Simulation summary

- Be2Ge2AsP3 [C2]: the Bethe-Salpeter equation for an X-ray absorption spectrum (on r2SCAN's bands) X-ray absorption cross section at the first maximum of the beryllium K edge from the Bethe–Salpeter equation 4.60 Mb
- hexagonal VTe2 [P-6m2, #187]: r2SCAN+rVV10 T_vis (daylight, 10 nm thick film) 34 %, −ε_1/ε_2 at 633 nm 0.00, reflectance (633 nm) 39 %, reflectivity difference ΔR between polarisations at λ = 633 nm 11 points
- orthorhombic Dy3TlS [Pnma, #62], (111) surface plane: r2SCAN+rVV10 electron work function 3.0 eV
- chalcopyrite LiGaTe2 [I-42d]: r2SCAN+rVV10 computed band-gap energy 2.0 eV; vs observed: band gap = 2.31 eV (chalcopyrite)
- Li5Cu2Fe5O12 [Imm2], window: 150 245: r2SCAN+U+rVV10 (remark: with a line 93% as strong at 203 cm⁻¹) frequency of the strongest IR mode between 150 and 245 cm⁻¹ 231 cm^-1
- monoclinic Li2ZnF4 [C2/m, #12]: HSE HSE06 lattice thermal conductivity in the a direction at 300 K from the phonon BTE 3.83 W/m-K, b-axis lattice thermal conductivity at 300 K (HSE06, phonon BTE) 6.31 W/m-K, lattice thermal conductivity along the c axis at 300 K (BTE, HSE06) 4.27 W/m-K, Λ_50 at 300 K (phonon BTE, HSE06) 15.1 nm, Tr(κ_L)/3 of the isotope-pure crystal at 300 K from the phonon Boltzmann equation with HSE06 4.93 W/m-K, fractional four-phonon scattering rate Γ_4/Γ_tot of heat-carrying phonons at 300 K from the HSE06 Boltzmann transport equation (BTE) 15.2 %
- rhombohedral Mg3Ga2Se6 [R3, #146], (10-17) surface plane: r2SCAN+rVV10 (remark: perhaps lowered by a distortion) surface energy σ 0.6 J/m^2
- rhombohedral InAl(BO3)2 [R-3, #148]: r²SCAN net magnetization 0.0 μB/atom